the homogeneous gas-phase protolytic reaction between AlH(CH3)2 and H2 producing AlH2(CH3) and CH4 was studied in ωB97M-V//ωB97X-D3(BJ), where its Eckart tunneling correction factor for the highest transition state at 100 °C equals 4.9, its Eckart tunneling correction factor for the highest transition state at 200 °C equals 2.4, its Eckart tunneling correction factor for the highest transition state at 300 °C equals 1.8 and its Eckart tunneling correction factor for the highest transition state at 400 °C equals 1.5.
the gas-phase protolysis SiF(NH2)3 + NH3 → Si(NH2)4 + HF was studied in ωB97M-V//ωB97X-D3(BJ), where its Eckart tunneling correction factor for the highest transition state at 100 °C equals 1.1, its Eckart tunneling correction factor for the highest transition state at 200 °C equals 1, its Eckart tunneling correction factor for the highest transition state at 300 °C equals 1 and its Eckart tunneling correction factor for the highest transition state at 400 °C equals 1.